Simulation summary

| crystal | space group | system | theory | remark | surface formation energy [J/m²] |
|---|---|---|---|---|---|
| YScAsTe | #160 | (11-20) surface plane, 6.0 Å film | SevenNet-0 (machine-learned potential) | - | 0.78 |
| Ba₂SrSeO₆ | #225 | (110) surface plane, 5.9 Å film | PET-OMat-S+D3(BJ) (machine-learned potential) | - | 1.21 |
| MgCd₂Zn₂Se₅ | #160 | (11-20) surface plane, 6.2 Å film | HSE06 | - | 0.37 |
| Ag4Si | P-421c | (110) surface, 7.7 Å film | r²SCAN | doubtful: it includes the strain energy of another functional's geometry | 0.91 |
| FeSb₂O₆ | #136 | (100) surface plane, 4.7 Å film | PBEsol | - | 1.08 |
| PtAu₃ | #123 | (110) surface plane, 6.1 Å film | TM | doubtful: it includes the strain energy of another functional's geometry | 1.67 |
| HfIr2Zn | Fm-3m | (110) surface, 6.6 Å film | HSE06 | doubtful: it includes the strain energy of another functional's geometry | 2.35 |
| CuSnSbSe3 | P21/m | (010) surface, 10.0 Å film | PBEsol | - | 0.37 |
| ZrTiSi | #129 | (100) surface plane, 3.8 Å film | PET-OMAD-S (machine-learned potential) | - | 2.15 |
| Hf₅MnRh₄ | #123 | (101) surface plane, 9.4 Å film | PBEsol | - | 2.61 |
| WRuNiSi₃ | #160 | (11-20) surface plane, 5.8 Å film | r²SCAN | - | 1.97 |
| Nb₈Fe | #69 | (001) surface plane, 13.6 Å film | N12 | doubtful: it includes the strain energy of another functional's geometry | 2.54 |